Simulation summary

substitutional Ti on Al sites at the Al3Sc(111)/TaN(0001) interface (WC-type TaN, Ta-terminated), one solute atom per 0.87 nm², matched at 1:4 surface cells, rotated by 0°, TaN strained by -1.6% and -1.6%
functional: RPBE
remark: not checked against measurements; an idealized interface, with no sites tried inside the TaN
segregation energy from a substitutional site in bulk Al3Sc (negative if bound) (most stable site): -0.01 eV